Simulation summary

HSE predicts that GaPO₂S₂ in P1, #1 has an a of 5.152 Å, a unit-cell parameter b of 5.395 Å and a cell parameter along the c axis of 5.457 Å.
HSE gives AuYCaSeTe₂ in Cmcm, #63 a theoretical widest gap in the density of states around EF of 1.349 eV and a theoretical energy gap between occupied and unoccupied states of 1.349 eV.